We ran r2SCAN on KRbMg3GeP4 in P2 (+1.2% uniaxial strain along [001]) (remark: without LO-TO splitting) and found that its ω_max(Γ) is 381 cm^-1.
When cubic carbon ditelluride in Pa-3 is calculated with vdW-DF2 (remark: without LO-TO splitting), the ω_max(Γ) is 1030 cm^-1.